Crystal & System & Functional & Remark & Conduction band minimum below the vacuum level [eV] \\
\hline
PbZnSe2 & sheet & DFT (LDA) & doubtful & 2.8 \\
LaFI2 & sheet, two layers, turned 180°, I over La & DFT (LDA) & - & 3.9 \\
PbAt2 & sheet, two layers, parallel, At over a deeper At & PBEsol+SOC & - & 4.4 \\
MgSnSi2O6 & 2D sheet & r2SCAN+D3(BJ) & doubtful & 0.6 \\
SiS2 & sheet, two layers, turned 180°, S over a deeper S & MS1 & - & 4.7 \\
Sb2S2Te & sheet, two layers, turned 180°, S over S & rev-vdW-DF2 & - & 5.1 \\
SiP & sheet, two layers, turned 180°, P over a hollow & HSEsol & - & 4.4 \\
gallium monoselenide (GaSe) & 2D sheet, bilayer, parallel stacking, Se above subsurface Se & rev-vdW-DF2 & - & 4.5 \\
lutetium oxide bromide (LuOBr) & 2D sheet, bilayer, parallel stacking, Br over Lu & mBEEF & - & 3.2 \\
GaTeSiAs & sheet, two layers, turned 180°, Te over As & PBEsol+D3(BJ) & doubtful & 4.6 \\
SnAt2 & 2D sheet, bilayer, parallel stacking, At over Sn & hybrid DFT (HSE06) & - & 3.8 \\
HfSSe & 2D sheet, bilayer, 180° twist, Se on top of S & DFT-PBEsol & - & 5.2 \\
ZrSeHI & 2D sheet & DFT (r2SCAN) & doubtful & 2.6 \\
chromium thiochloride (CrSCl) & 2D sheet & rVV10 & doubtful & 5.0 \\